Calculated properties

According to DFT-HSE06, orthorhombic Rb$_{3}$GaAs$_{2}$ (Ibam) has a calculated band-gap energy of 0.90 eV.